Simulation summary

Formula & Space group & System & Method & Result \\
\hline
Au14Pd2Ta3Ti9C8 & No. 164 & (0001)-oriented surface, slab: large & BEEF-vdW, on RPBE's structures & H adsorption energy (BEEF-vdW) 0.05 eV; OH adsorption energy (BEEF-vdW) 0.59 eV; ΔΔE_ads(H − OH) from DFT with BEEF-vdW -0.54 eV \\
orthorhombic perovskite calcium manganite & - & - & DFT-r2SCAN & V/N 10.2 Å^3/atom \\